At the PET-MAD-S 1.6 (machine-learned potential) level, LaSe2(100) (space group Immm) (6.4 Å thick film) shows a surface energy σ of 0.8 J/m2.
At the HSE06 level, AgCu2(110) (space group I4/mmm) (5.7 Å thick film) (remark: doubtful: it includes the strain energy of another functional's geometry) shows a surface energy σ of 1.1 J/m2.